Computed values

When AlB2-type BaGa2 (P6/mmm) is calculated with r2SCAN, the Tc assuming an effective Coulomb repulsion μ* of 0.10 is 1.3 K and the Tc assuming an effective Coulomb repulsion μ* of 0.16 is 0.41 K. We ran r2SCAN on Ti2Rh (I4/mmm) and found that its Tc assuming an effective Coulomb repulsion μ* of 0.10 is 0.00 K and its Tc assuming an effective Coulomb repulsion μ* of 0.16 is 0.00 K. When SrPd2SnSi (P4/nmm) is calculated with r2SCAN, the Tc assuming an effective Coulomb repulsion μ* of 0.10 is 3.0 K and the Tc assuming an effective Coulomb repulsion μ* of 0.16 is 1.5 K. When Sr2Ca6Ir (Fm-3m) is calculated with r2SCAN, the Tc assuming an effective Coulomb repulsion μ* of 0.10 is 0.00 K and the Tc assuming an effective Coulomb repulsion μ* of 0.16 is 0.00 K.